First-principles data

Crystal  Symmetry  Case  Theory  Result
LiAgCl2  R-3m, No. 166  -  SevenNet-0 (machine-learned potential)  lowest q = 0 optical phonon frequency ν_opt (minus sign if imaginary) 54.46 cm⁻¹
ordered KTa0.5Nb0.5O3  P4/mmm, No. 123  (110) biaxial strain, ε = -0.5%  PET-MAD-S 1.6 (machine-learned potential)  energy relative to the unstrained structure 0.703 meV/atom; mean in-plane normal stress in the tension-positive convention -1.767 GPa